Simulation summary

- Si2N2O in Cmc21, C on N's site next to N on O's site, charge -1, spin 1/2, about C1 symmetry, nucleus: N with 2 Si at 1.62 Å, part of the defect, 2.76 Å from the atom with the most spin: HSE06 ¹⁴N isotropic hyperfine coupling constant 28.5 MHz, axial part b of the ¹⁴N hyperfine interaction (A∥ = a_iso + 2b) 4.31 MHz, ¹⁴N NQCC 0.87 MHz, asymmetry of the EFG tensor 0.85, site spin magnetisation (Voronoi-cell integration) 0.089 electrons, net s-electron spin within the atom's projector augmented-wave sphere 0.011 electrons
- Y2Si2O7 (amorphous), reaction Si-O + HF → Si-F + H-O of one molecule with one Si-O bond, one site chosen for a low-lying TS, bond length 1.57 Å, attacked Si neighbors: 4 O, leaving O neighbors: 1 Si + 2 Y, angles to the bond: 125°, 140°: r2SCAN+rVV10 (remark: not checked against measurements; a learned potential made the glass; other bonds change too; the search is unsure in glasses with a metal) pre-reaction complex (PRC) formation energy from the free gas molecule and the empty glass host -0.28 eV
- atomic H adsorbed on Rh(111) precovered with 1.9 hfac per nm², 1.57 nm² cell, hfac: hexafluoroacetylacetonate: optB88-vdW//rev-vdW-DF2 (remark: the same calculation in rev-vdW-DF2 missed its lab check on clean surfaces) ΔE_f (vs. H2(g)) -0.39 eV
- cubic MgO in Fm-3m, #225, B–vacancy complex (BMg–VO), charge +2, spin 1/2, about Cs symmetry, nucleus: Mg with 5 O at 2.03 to 2.10 Å, with the most spin: HSE06 C_Q(²⁵Mg) 4.45 MHz, asymmetry of the EFG tensor 0.02, site spin magnetisation (Voronoi-cell integration) 0.159 electrons, net s-electron spin within the atom's projector augmented-wave sphere 0.008 electrons, l = 1 component of the spin population in the atom's PAW sphere 0.010 electrons, d-orbital spin population in the atom's PAW sphere 0.004 electrons
- reaction ScCp2Cl(g) + 2 SiH4(g) → ScSi(s) + 2 CpH(g) + SiH3Cl(g) + 3/2 H2(g): r2SCAN+rVV10//rev-vdW-DF2 (remark: this method missed its lab check, putting depositions too far uphill) electronic energy of reaction 1.93 eV, Δ_rG at 200 °C, p_i = 1 bar for every gas 1.01 eV, Δ_rG at 300 °C, p_i = 1 bar for every gas 0.81 eV, Δ_rG at 400 °C, p_i = 1 bar for every gas 0.62 eV
- pristine Mo(110), C atom (bonded to H, O and 2 C; one of 4 alike) of intact adsorbed Hf(OiPr)4, surface concentration Γ = 0.65 nm⁻²: r2SCAN on r2SCAN+rVV10 geometries atoms-in-molecules (AIM) charge on C in the ground state 0.48 e, final-state partial charge on C from Bader analysis, including the charge of the core hole -0.56 e, adsorbate Bader electron gain in the core-hole state (overstates charge transfer) 0.55, CLS_max − CLS_min for C 1s over like atoms (initial state) 0.34 eV
- gaseous AlH2(SH), name: dihydrido(sulfanyl)aluminium: binary-encounter-Bethe (BEB) theory on G0W0 levels//ωB97X-D3(BJ) (remark: not checked against measurements) Maxwellian-averaged ionization rate coefficient at an electron temperature of 2 eV 2.6e-16 m³/s, Maxwellian-averaged ionization rate coefficient at an electron temperature of 3 eV 2.2e-15 m³/s, Maxwellian-averaged ionization rate coefficient at an electron temperature of 5 eV 1.4e-14 m³/s, Maxwellian-averaged ionization rate coefficient at an electron temperature of 10 eV 6.9e-14 m³/s
- a single Mo adatom on Al(111) with Zr in a quarter of its top layer: transition-state theory on RPBE with r2SCAN+rVV10's prefactor (remark: not checked against measurements; a lower route may have been missed; the adatom is metastable, as it's lower once it enters or rearranges the surface; functionals disagree on its spin; the added element's arrangement is assumed; only a scale, as the barrier is under 3 kT) k_hop per path along the easiest direction (T = 400 °C) 1.6e+11 s⁻¹
- an α-In2Se3-type monolayer of In2O3, in a form that is polar, but stacked as AbBaC, on its own relaxed lattice: PBEsol (remark: not checked against measurements) total energy referenced to the polar state -1.04 meV per 5-atom cell
- GeSe2 (amorphous), reaction Ge-Se + HCl → Ge-Cl + H-Se of one molecule with one Ge-Se bond, one site chosen for a low-lying TS, d(Ge–Se) = 2.44 Å, ∠Ge–Se–Ge = 94°, 2 Se on the attacked Ge, 2 Ge on the leaving Se: PBE0-D3(BJ) on r2SCAN+rVV10 geometries (remark: not checked against measurements; a learned potential made the glass) pre-reaction complex (PRC) formation energy from the free gas molecule and the empty glass host -0.26 eV
- the aqueous cleavage of the Si-As bond of SiF3-AsH2 (a cluster model of arsenic-doped silicon) by HF2⁻, 3 further explicit waters, etchant at 1 mol/L, associative path: ωB97M-V/SMD//B3LYP-D4 (remark: this method missed its lab check) relative free energy ΔG of the adduct IM1 at 25 °C (separated reactants taken as zero) -8.8 kJ/mol, free energy of the second transition state (Si–F bond formation and hydrogen transfer) with respect to the isolated reactants at 25 °C 10.9 kJ/mol, Gibbs free energy of the second intermediate (adduct) relative to the separated reactants at 25 °C -6.0 kJ/mol, G(TS3) − G(separated reactants) at 25 °C for Si–As bond breaking with 2 H transfers 3.7 kJ/mol, G_rel of the product complex (25 °C, reference: infinitely separated reactants) -122.3 kJ/mol
- cubic HfN in Fm-3m, #225, Sc diffusion by exchange with a vacancy, substituting for Hf, as a complex with a vacant Hf site: optB86b-vdW on r2SCAN geometries (remark: not checked against measurements; activation energies built on it missed their lab check) E_m (3D) 4.71 eV, highest saddle-point energy for solute jumps, relative to the most stable solute–vacancy pair 3.99 eV
- Si2H6(a) → SiH3SiH2(a) + H(a) on Si-terminated NbSi2(10-12) predosed to a coverage of 5.2 I atoms/nm², slab cell with a surface area of 1.53 nm²: RPBE//rev-vdW-DF2 (remark: the surface itself rearranges; an adsorbed state may be short-lived; the layer rearranges into a higher form than its reference, and a lower one may exist; no saddle, as the path falls straight to the products; the reactant is unbound in this method, so this means little) E_a along the proposed path (from the adsorbed reactant) 0.05 eV
- cubic diamond (C), Al–B complex (AlC–BC), charge -1, spin 1/2, about C3v symmetry, nucleus: B with 3 C at 1.54 Å and 1 Al at 1.86 Å, part of the defect and with the most spin: DD-PBE0 on HSE06 geometries a_iso(¹¹B) 34.0 MHz, ¹¹B anisotropic hyperfine constant b (A∥ = a + 2b) 41.9 MHz, nuclear quadrupole coupling constant of ¹¹B 1.18 MHz, site spin magnetisation (Voronoi-cell integration) 0.455 electrons
- gas-phase reaction of SnCl2 with CH3CH(CH3)OH giving Sn(CH3CH(CH3)O)Cl and HCl: ωB97X-D3(BJ) Δ_rS(298 K, 1 bar) -26.5 J/(mol K), change in zero-point energy on reaction -10.9 kJ/mol
- the reaction SiH(CH3)3* → Si(CH3)3* + H* on Ru(0001) precovered with 5.9 CH3 per nm², 1.02 nm² cell: RPBE//rev-vdW-DF2 (remark: any barrier to entering the layer is left out) transition-state energy relative to the gas-phase reactant 1.16 eV
- RuCp2 adsorbed on bare Ni(111), 1.20 intact molecules per nm²: r2SCAN+rVV10 (remark: this method missed its lab check; partly dissociated, with a bond stretched by over 18%; at best metastable, as a reacted form is lower in r2SCAN+rVV10) adsorption energy, defined as E(adsorbate/surface) − E(surface) − E(free adsorbate) -1.34 eV
- gas-phase ligand exchange between B(CH2CH3)2(CH3) and Zn(C2H5)2 to form B(CH2CH3)3 and Zn(C2H5)(CH3): ωB97X-D3(BJ) Δ_rS(298 K, 1 bar) -11.7 J/(mol K), change in zero-point energy on reaction -0.7 kJ/mol
- amorphous In-Ga-O with In:Ga = 3:1, In atom (bonded to 6 O; 3.71 Å from the defect) at an O vacancy holding one H (charge +1; as H on metal; the missing O was bonded to 4 In; nearest metals In at 2.2 Å, In at 2.3 Å, In at 2.3 Å, In at 2.4 Å and In at 3.6 Å): LAK on r2SCAN geometries (remark: such values missed their lab check, which had only other elements; a learned potential made the glass) ¹¹⁵In C_Q 301 MHz
- SiH3Cl(ad) → SiH2Cl(ad) + H(ad) on Co/Si-terminated CoSi(100) precovered with CH2CHCH2 at 3.4 × 10¹⁴ cm⁻², slab cell with a surface area of 1.17 nm²: harmonic transition-state theory on rev-vdW-DF2 (remark: this method missed its lab check on clean surfaces' barriers; the layer rearranges into a higher form than its reference, and a lower one may exist) log10 of the backward rate constant in site⁻¹ s⁻¹ at 300 °C and unit coverages 7.2, log10 of the reactive sticking probability at 300 °C, assuming no blocking by the layer 0.0
- AlP in F-43m, Mg on Al's site at the Al core of the 30° Shockley partial, Burgers vector 1/6⟨112⟩, line along ⟨110⟩, glide plane (111), core structure: glide set, with its core atoms paired along the line, one defect per 15.5 Å of line: HSE06 on r2SCAN geometries (remark: not checked against measurements; includes the potential of a charged line, which depends on the cell) +1/-1 charge-state transition energy at the dislocation core, referenced to the bulk valence band edge 1.71 eV
- the gas-phase silylation Mo(CH2CHCH2)Cp(CO)2 + Si2Cl6 → Mo(SiCl3)Cp(CO)2 + SiCl3CH2CHCH2: PW6B95-D3(BJ)//ωB97X-D3(BJ) (remark: not checked against measurements) ΔH‡ (298 K, singlet path, vs. separated reactants) 165.5 kJ/mol
- In-Ga-Zn oxide (amorphous, 5:1:3 metal atomic ratio), O atom (bonded to 1 Ga and 3 Zn; 2.88 Å from the defect) at an O vacancy (charge +2; the missing O was bonded to 2 In and 2 Zn; nearest metals In at 2.1 Å, Zn at 2.4 Å, In at 2.6 Å, Zn at 2.8 Å and Zn at 2.8 Å): HSE06 on r2SCAN geometries (remark: such values missed their lab check; a learned potential made the glass; includes a lasting rearrangement of the glass) nuclear quadrupole coupling constant C_Q of ¹⁷O -1.44 MHz
- HfO2 in Pca21, W on Hf's site, charge 0, spin 1, about C1 symmetry, nucleus: W with 7 O at 2.04 to 2.25 Å, part of the defect and with the most spin: PBEsol on HSE06 geometries (remark: transition-metal guests' couplings missed their lab check; much of the isotropic part may be the PAW potential's error; the PAW potential made test molecules' isotropic parts too large; the electron may be partly the host's own; the orbital term is left out, and may be large; the isotropic part lacks core polarization) ¹⁸³W Fermi contact coupling a_iso -115 MHz
- vacant O site near the interface of (001)-oriented monoclinic ZrO2 on amorphous SiO2, d = 0.6 Å from interface 2 into a-SiO2, first shell 1 Si / 1 Zr: HISS (remark: one site in one model; a metastable level in HSE06; the same calculation in HSE06 missed its lab check) (+1/0) charge transition level above the VBM of monoclinic ZrO2 3.90 eV
- gas-phase EI fragmentation pathway WF5(NiPr2) + e⁻ → WF4(NiPr2) + F⁺ + 2e⁻: PBE0-D3(BJ)//ωB97X-D3(BJ) (remark: not checked against measurements) 0 K thermochemical threshold energy 21.77 eV
- In-Ga-Zn oxide (amorphous, 1:2:1 metal atomic ratio), O atom (bonded to 1 In and 2 Ga; to 2 In and 2 Ga without the defect; 3.34 Å from the defect) at an O vacancy holding one H (charge -1; as H on metal; the missing O was bonded to 1 In and 2 Ga; nearest metals Ga at 1.7 Å, Ga at 2.1 Å, Ga at 2.5 Å, In at 3.2 Å and In at 3.4 Å): LAK on r2SCAN geometries (remark: such values missed their lab check; a learned potential made the glass; metals trap two of the electrons, and in HSE06 such forms are almost never as stable as charge +1; includes a lasting rearrangement of the glass) nuclear quadrupole coupling constant C_Q of ¹⁷O 4.41 MHz
- zincblende GaAs, B–vacancy complex (BGa–VAs), charge 0, spin 1/2, about Cs symmetry, nucleus: Ga with 3 As at 2.50 to 2.62 Å and 1 Ga at 2.86 Å, 4.15 Å from the atom with the most spin, mean of 2 alike: HSE06 (remark: this charge is never the stable one; rough, as it's sensitive to the k-mesh; the isotropic part lacks core polarization) Fermi contact term for ⁶⁹Ga 55.0 MHz, ⁶⁹Ga anisotropic hyperfine parameter b (A∥ = a + 2b) 1.43 MHz
- c-BN, B-vacancy-assisted migration of B-site Hf, path: the lowest for long-range travel, charge -2: r²SCAN (remark: not checked against measurements) energy barrier to migration with the cell volume changed hydrostatically by -1.5% 5.168 eV, energy barrier to migration with the cell volume changed hydrostatically by +1.5% 5.084 eV, activation energy for migration in the most favorable orientation, (001) biaxial strain of -2% 5.285 eV, activation energy for migration in the most favorable orientation, (001) biaxial strain of +2% 4.993 eV, E_m under [110] uniaxial stress at -1% strain (most favourable orientation) 5.176 eV, E_m under [110] uniaxial stress at +1% strain (most favourable orientation) 5.010 eV
- gaseous TiCpCl, name: chloro(cyclopentadienyl)titanium: G0W0@ωB97X-D3(BJ)//ωB97X-D3(BJ) (remark: not checked against measurements) binding energy of occupied level 7, counted from the highest, with levels of like energy grouped 13.7 eV, binding energy of occupied level 8, counted from the highest, with levels of like energy grouped 13.9 eV, binding energy of occupied level 9, counted from the highest, with levels of like energy grouped 14.3 eV, binding energy of occupied level 10, counted from the highest, with levels of like energy grouped 18.1 eV, binding energy of occupied level 11, counted from the highest, with levels of like energy grouped 18.5 eV, binding energy of occupied level 12, counted from the highest, with levels of like energy grouped 23.1 eV
- wurtzite AlN, S–N complex (S_{N}–N_{i}), charge 0, Cs symmetry, atom: the defect's S, with 1 N and 4 Al as neighbours: r²SCAN highest local vibrational mode (LVM) frequency with only this atom allowed to move 564 1/cm, Einstein wavenumber along the intermediate principal axis (all other atoms fixed) 509 1/cm, ν̃_E (softest axis, all other atoms fixed) 188 1/cm
- amorphous In-Ga-Zn oxide (In:Ga:Zn = 2:1:3), O atom (bonded to 2 In and 1 Zn; to 3 In and 1 Zn without the defect; 3.31 Å from the defect) at an O vacancy holding one H (charge -1; as H on metal; the missing O was bonded to 2 In and 2 Zn; nearest metals Zn at 1.7 Å, In at 1.8 Å, Zn at 2.0 Å, In at 2.4 Å and In at 3.5 Å): r²SCAN (remark: not checked against measurements; a learned potential made the glass; it may ionize in a larger cell; metals trap two of the electrons, and in HSE06 such forms are almost never as stable as charge +1; without the cell's charged background, about 0.2 eV higher per unit of positive charge; with the core hole its sign may differ) ΔE_B(O 1s, initial state) with respect to the pristine-film O average -0.65 eV, initial-state O 1s core-level binding energy shift relative to the same atom in the defect-free structure -0.47 eV